DFT results

ZrS$_2$, I-on-S substitution (I$_{\mathrm{S}}$) in a sheet, 1 in 24; r2SCAN meta-GGA (remark: doubtful); work function: 4.98 eV
ZrPd$_5$Ag$_2$ (I4/mmm), neutral Ag-on-Zr antisite (Ag$_{\mathrm{Zr}}$), 32-atom cell, from the pure elements; SG4 (remark: doubtful: it includes the strain energy of another functional's geometry); defect formation energy: 3.29 eV
Cs$_2$MoF$_6$ (P$\bar{3}$m1), Ba-on-Cs substitution (Ba$_{\mathrm{Cs}}$), 1 in 6; DFT (PBEsol) (remark: doubtful: the cell's symmetry or starting geometry may have kept it from a lower structure); density of states within about 0.4 eV of the Fermi level: 0.430 states/eV per atom; spin polarisation near the Fermi level: 100 %; largest spin moment on one atom: 1.416 μB
Zn$_7$S$_2$Te$_5$ (R3m), neutral Te-on-Zn antisite (Te$_{\mathrm{Zn}}$) (site 7 of 7), 42-atom cell, from the pure elements; r2SCAN+SOC (remark: doubtful: it includes the strain energy of another functional's geometry); defect formation energy: 2.13 eV
Ti$_2$Ru (Cmcm); r2SCAN meta-GGA; lattice constant a: 3.093 Å; lattice constant b: 13.30 Å; lattice constant c: 4.431 Å; density: 7.171 g/cm³; mean distance to the nearest neighbour: 2.600 Å; shortest distance between two atoms: 2.580 Å
YAuO2 (P63/mmc), (10-10) surface, 9.2 Å film; DFT-LDA; ionization energy: 5.57 eV
Ag$_2$AlF$_5$, (010)-cut slab, about 14 Å thick (on the ordered crystal's own axes); DFT (PBEsol); ionization energy: 6.82 eV
Ge$_4$Si$_3$ (Cm), C-on-Ge substitution (C$_{\mathrm{Ge}}$) (site 6 of 8), 1 in 24; r2SCAN meta-GGA; lattice constant a: 16.97 Å; lattice constant b: 3.905 Å; lattice constant c: 9.521 Å; mean distance from the doped site to its 4 nearest neighbours: 2.063 Å; change in volume per atom: -2.900 %